DFT results

P42/mnm IrO2(100) on Cmc21 ZrGeTe4(010) by r2SCAN+rVV10 → shortest interatomic distance across the interface 2.08 angstrom, interface dipole 1.58 eV
RuGa$_{2}$(001) (Fddd) covered by tantalum diboride (0001) (P6/mmm) by r2SCAN+rVV10 → shortest interatomic distance across the interface 2.54 angstrom, interface dipole 0.571 eV
lithium arsenide (0001) (P6$_{3}$/mmc) covered by technetium(0001) (P6$_{3}$/mmc) by r2SCAN+rVV10 → shortest interatomic distance across the interface 2.41 angstrom, interface dipole 2.86 eV
Ag$_{3}$AsSe$_{3}$(11$\bar{2}$0) (R3c) covered by copper(110) (Fm$\bar{3}$m) by r2SCAN+rVV10 → shortest interatomic distance across the interface 2.35 angstrom, interface dipole -0.0130 eV
neodymium oxytelluride (103) (I4/mmm) covered by nickel subsulfide (21$\bar{3}$1) (R32) by r2SCAN+rVV10 → shortest interatomic distance across the interface 2.07 angstrom, interface dipole 1.02 eV
Ba$_{4}$Sb$_{2}$O(001) (I4/mmm) covered by zirconium monogermanide (001) (Pnma) by r2SCAN+rVV10 → shortest interatomic distance across the interface 3.04 angstrom, interface dipole 0.918 eV
silica(001) (P4$_{1}$2$_{1}$2) covered by zinc aluminum selenide (001) (I$\bar{4}$), coincidence cell 2 by r2SCAN+rVV10 → shortest interatomic distance across the interface 1.74 angstrom
Si$_{2}$CN$_{4}$(100) (Aea2) covered by zirconium disilicide (010) (Cmcm) by r2SCAN+rVV10 → shortest interatomic distance across the interface 2.11 angstrom, interface dipole -1.15 eV
Cmcm TaB(010) on Fm-3m CaO(100), fit 2 by r2SCAN+rVV10 → shortest interatomic distance across the interface 1.95 angstrom, interface dipole 2.47 eV
boron arsenide (110) (F$\bar{4}$3m) covered by magnesium(0001) (P6$_{3}$/mmc) by r2SCAN+rVV10 → shortest interatomic distance across the interface 2.37 angstrom, interface dipole -1.07 eV
lanthanum oxyorthosilicate (100) (P2$_{1}$/c) covered by radium(100) (Im$\bar{3}$m) by r2SCAN+rVV10 → shortest interatomic distance across the interface 2.88 angstrom, interface dipole 1.23 eV
P-62m Pd2Si(0001) on Pnma Sr2Sn(100) by r2SCAN+rVV10 → shortest interatomic distance across the interface 2.65 angstrom, interface dipole 2.77 eV
Fm-3m VH2(111) on I-42d ZnSiAs2(110) by r2SCAN+rVV10 → shortest interatomic distance across the interface 1.88 angstrom, interface dipole -0.215 eV
Fm-3m Pd(100) on I4/mmm Bi2O2Se(112), fit 2 by r2SCAN+rVV10 → shortest interatomic distance across the interface 2.42 angstrom, interface dipole 1.05 eV
zinc tin antimonide (100) (I$\bar{4}$2d) covered by LaGa$_{2}$(10$\bar{1}$2) (P6/mmm), coincidence cell 2 by r2SCAN+rVV10 → shortest interatomic distance across the interface 2.59 angstrom, interface dipole -1.98 eV
ruthenium disulfide (100) (Pa$\bar{3}$) covered by aluminum(100) (Fm$\bar{3}$m) by r2SCAN+rVV10 → shortest interatomic distance across the interface 2.27 angstrom, interface dipole -0.165 eV
Ba$_{2}$HfS$_{4}$(001) (I4/mmm) covered by nickel disilicide (110) (Fm$\bar{3}$m) by r2SCAN+rVV10 → shortest interatomic distance across the interface 2.37 angstrom, interface dipole 1.62 eV
Ba$_{2}$ZrO$_{4}$(110) (I4/mmm) covered by tantalum diarsenide (10$\bar{1}$) (C2/m) by r2SCAN+rVV10 → shortest interatomic distance across the interface 1.84 angstrom, interface dipole 1.75 eV
P63/mmc Nd(0001) on P21/c Ag2SiS3(10-1) by r2SCAN+rVV10 → shortest interatomic distance across the interface 2.69 angstrom, interface dipole -1.33 eV
potassium trisulfide (010) (Cmc2$_{1}$) covered by thorium monotelluride (110) (Pm$\bar{3}$m) by r2SCAN+rVV10 → shortest interatomic distance across the interface 2.57 angstrom, interface dipole -1.03 eV
bismuth selenide (0001) (R$\bar{3}$m) covered by palladium monosilicide (011) (Pnma) by r2SCAN+rVV10 → shortest interatomic distance across the interface 2.35 angstrom, interface dipole 0.0294 eV
calcium scandate (001) (Pnma) covered by gold(100) (Fm$\bar{3}$m) by r2SCAN+rVV10 → shortest interatomic distance across the interface 2.15 angstrom, interface dipole 1.10 eV
Ba$_{4}$As$_{2}$O(001) (I4/mmm) covered by copper(100) (Fm$\bar{3}$m) by r2SCAN+rVV10 → shortest interatomic distance across the interface 2.69 angstrom, interface dipole 2.37 eV
praseodymium scandate (101) (Pnma) covered by ScPd$_{3}$(100) (Pm$\bar{3}$m), coincidence cell 3 by r2SCAN+rVV10 → shortest interatomic distance across the interface 2.13 angstrom, interface dipole 2.30 eV
indium phosphide (111)A (F$\bar{4}$3m) covered by aluminum diboride (10$\bar{1}$1) (P6/mmm), coincidence cell 4 by r2SCAN+rVV10 → shortest interatomic distance across the interface 1.90 angstrom, interface dipole -0.464 eV
Fm-3m Pt(110) on R-3m NaErS2(10-14), fit 2 by r2SCAN+rVV10 → shortest interatomic distance across the interface 2.31 angstrom, interface dipole 1.70 eV
MgBe$_{2}$N$_{2}$(0001) (P$\bar{3}$m1) covered by niobium-tin(111) (Pm$\bar{3}$n) by r2SCAN+rVV10 → shortest interatomic distance across the interface 2.20 angstrom, interface dipole 1.07 eV
magnesium niobate (010) (Pbcn) covered by trinickel silicide (100) (Pm$\bar{3}$m), coincidence cell 2 by r2SCAN+rVV10 → shortest interatomic distance across the interface 1.87 angstrom, interface dipole 0.418 eV
I4/mcm CuAl2(101) on P3121 GeO2(10-11) by r2SCAN+rVV10 → shortest interatomic distance across the interface 1.75 angstrom
magnesium pyrovanadate (001) (P$\bar{1}$) covered by antimony(01$\bar{1}$5) (R$\bar{3}$m) by r2SCAN+rVV10 → shortest interatomic distance across the interface 2.80 angstrom, interface dipole -0.322 eV
Fm-3m Ag(100) on Pnma SrZrO3(010) by r2SCAN+rVV10 → shortest interatomic distance across the interface 2.35 angstrom, interface dipole 1.04 eV
lanthanum oxysulfide (0001) (P$\bar{3}$m1) covered by cobalt monosilicide (111) (P2$_{1}$3) by r2SCAN+rVV10 → shortest interatomic distance across the interface 1.71 angstrom, interface dipole 2.17 eV